Calculated properties

wurtzite-type Al0.75Sc0.25N substituted with zinc on 12.5% of the cation sites and compensating nitrogen vacancies on 4.17% of the nitrogen sites, unstressed, one Al30Sc12Zn6N46 SQS, uniform polarity inversion across the flat-layer hexagonal state
functional: r²SCAN
half the switched polarization along c: 102.3 μC cm⁻²

Al in Fm-3m, Ir_Al at the (111) intrinsic stacking fault
functional: r2SCAN (VASP)
remark: a relaxation didn't converge
Bader charge on Ir at the site closest to the fault plane: -4.0 e
minimum Ir–Al separation for the site nearest the fault plane: 2.700 Å
off-site shift Δr(Ir) at the site closest to the fault: 0.07 Å
Q_Bader(Ir), far from the fault: -4.1 e
d_min(Ir–Al) far from the fault: 2.754 Å
off-site shift Δr(Ir) at a site remote from the fault: 0.00 Å

a-TiO2 slab with 4.1 surface OH per nm², tricarbonyl(trimethylenemethane)ruthenium adsorbed on a full inhibitor layer of trimethoxy(propyl)silane (bound by Si(nPr)(OMe)3 + H* → SiC5H13O2* + CH4O; 2.0 per nm²), less one molecule per cell,, lateral cell area: 1.46 nm²
functional: transition-state theory on HSE06-D3(BJ)//r2SCAN+rVV10
remark: not checked against measurements; one patch of a glass that a learned potential made; with estimated vibrations
Arrhenius activation energy Ea,des for desorption of the intact molecule, T = 250 °C: 0.81 eV
lg(k_des/s⁻¹), molecular desorption, T = 150 °C: 7.9
lg(k_des/s⁻¹), molecular desorption, T = 250 °C: 9.8
lg(k_des/s⁻¹), molecular desorption, T = 350 °C: 11.0

clean tungsten (110) surface, MoCl5 adsorbed on a full inhibitor layer of N,N-dimethylaniline (bound by PhNMe2 → C8H10N* + ½ H2; 2.0 per nm²), less one molecule per cell,, lateral cell area: 1.48 nm²
functional: rev-vdW-DF2//r2SCAN+rVV10
remark: not checked against measurements
energy change on adsorption of the intact molecule (negative if bound): -6.26 eV

gaseous MoO2Cl2(AsH3), name: (arsine)dichlorodioxomolybdenum
functional: ωB97X-D3(BJ)
Hirshfeld charge of the molybdenum atom: 0.81 e
net charge on each O atom from Hirshfeld population analysis: -0.30 e
net charge on each Cl atom from Hirshfeld population analysis: -0.19 e
Hirshfeld charge on the arsine ligand: 0.17 e

MoOI/Mo(321) adsorption system
functional: optB88-vdW//rev-vdW-DF2
remark: the same calculation in rev-vdW-DF2 missed its lab check on binding energies
harmonic-oscillator adsorption free energy at 10 Pa, 200 °C: -5.89 eV
harmonic-oscillator adsorption free energy at 10 Pa, 300 °C: -5.60 eV
harmonic-oscillator adsorption free energy at 10 Pa, 400 °C: -5.30 eV

O out-diffusion at the Al-terminated θ-CuAl2(001) surface, least tightly bound of 7 adsorbed O per cell (9.6 per nm²), returning to its most stable surface site from its most stable site up to 2.15 Å below, with the others kept on the surface
functional: rev-vdW-DF2 + harmonic transition-state theory
remark: not checked against measurements; the layer reconstructs the surface, and other reconstructions may be lower; a host atom moved far off its site; a whole plane shifted sideways, so it may depend on the slab's size
base-10 logarithm of the rate constant in s⁻¹ at 200 °C: 4.2
base-10 logarithm of the rate constant in s⁻¹ at 300 °C: 5.7
base-10 logarithm of the rate constant in s⁻¹ at 400 °C: 6.8

gaseous Si(CF3)Cl3, name: trichloro(trifluoromethyl)silane
functional: binary-encounter-Bethe (BEB) theory on Hartree-Fock orbitals with an ωB97M-V threshold
remark: not checked against measurements
σ_ion (total, electron impact, 15 eV): 0.665 Å²
σ_ion (total, electron impact, 20 eV): 3.29 Å²
σ_ion (total, electron impact, 30 eV): 8.06 Å²
σ_ion (total, electron impact, 50 eV): 12.7 Å²
σ_ion (total, electron impact, 70 eV): 14.2 Å²
σ_ion (total, electron impact, 100 eV): 14.3 Å²